First-principles data

r²SCAN gives a neutral Ba interstitial in Ba2Ga3Si in P-6m2 (24-atom cell, from the pure elements) an E_form of 2.72 eV.